Computed values

According to LDA, MnFeGe2 (space group P4/mmm) (remark: doubtful: it includes the strain energy of another functional's geometry) has a formation energy per atom of 0.00 eV atom⁻¹. According to r2SCAN+D3(BJ), ZrSn3S8 (space group Cm, no. 8) has a cell parameter a of 24.55 Å, a unit-cell parameter b of 3.656 Å, a cell parameter along the c axis of 6.371 Å, a ρ_calc of 4.223 g/cc, a mean distance to the closest neighbouring atom of 2.561 Å and a conventional-cell β of 104.5 deg. According to HSE06, ordered Mg0.25Zn0.75Se0.25Te0.75 (space group P3m1, no. 156) has an electron band mass of 0.16 mₑ. Measurements on unstrained SnSe (orthorhombic, Pnma) find a hole mass of 0.15 m_e (density-of-states). According to LDA, β-SnSe (space group Cmcm) (+2% uniaxial strain along [001], other dimensions held) (remark: doubtful: the gap is so narrow that the bands may be inverted) has a hole effective mass mh* harmonically averaged over directions of 0.077 mₑ. At the HSE06 level, LuSc3O6 (space group R-3) shows a ρ_calc of 5.183 g/cc, a mean distance to the closest neighbouring atom of 2.079 Å, a cell parameter a of 5.504 Å, a cell parameter along the c axis of 14.87 Å and a mean Lu-site bond distance (CN = 6) of 2.229 Å. According to PBEsol, a sheet of WMo2S6 (+3% biaxial strain in its plane) has an electron band mass of 0.34 mₑ. At the vdW-DF-cx level, Cu2TeBr6 (space group R-3) shows a computed minimum direct band gap of 1.118 eV. According to PET-OMat-S (machine-learned potential), TaIr2In (space group P4/mmm) has a formation energy per atom of -0.32 eV atom⁻¹.